Calculated properties

We ran LAK on r2SCAN geometries on a Ga atom (bonded to 5 O; 3.61 Å from the defect) at interstitial H (charge -1; as a hydroxyl; nearest metals Zn at 2.4 Å, Zn at 2.5 Å, Zn at 2.6 Å, In at 3.3 Å and Ga at 3.4 Å) in amorphous InGaZnO4 of low density (5.53 g/cm³) (remark: such values missed their lab check; a learned potential made the glass; it may ionize in a larger cell; metals trap two of the electrons, and in HSE06 such forms are almost never as stable as charge +1; includes a lasting rearrangement of the glass; the sign means little, as η is near 1) and found that its ⁷¹Ga C_Q is 18.4 MHz. We ran transition-state theory with Eckart tunneling on r2SCAN-D4//ωB97X-D3(BJ) (ωB97X-V for some structures) on the gas-phase reaction MoOCl4 + Si(NH2)(OSiH3)3 → Mo(OSi(OSiH3)3)(NH2)Cl4 (second reactant: a molecular model of an amino group on oxide; surface modeled: silicon oxynitride) (remark: not checked against measurements) and found that its log10 k_HPL at 100 °C (k in cm³/molecule/s) is -27.1, its log10 k_HPL at 200 °C (k in cm³/molecule/s) is -25.1, its log10 k_HPL at 300 °C (k in cm³/molecule/s) is -23.8 and its log10 k_HPL at 400 °C (k in cm³/molecule/s) is -22.8. When the aqueous equilibrium [WO2(C3H3O4)(OH)(H2O)] ⇌ [WO2(C3H2O4)(OH)(H2O)]⁻ + H⁺ (ligand, in any protonation state: malonate) is calculated with PBE0-D3(BJ)/SMD//B3LYP-D4 with no outer waters and a literature proton hydration energy (remark: the same calculation in ωB97M-V/SMD missed its lab check; the method's mean absolute error on like measurements is 4.1 log units), the −log₁₀ Ka (T = 25 °C) is -1.3. When gaseous WOBr4⁺ (doublet, rearranged, cation of: tetrabromooxotungsten) is calculated with ωB97X-D3(BJ), the zero-point energy is 0.200 eV, the lowest harmonic frequency is 34 1/cm and the max. harmonic vib. freq. is 1137 1/cm.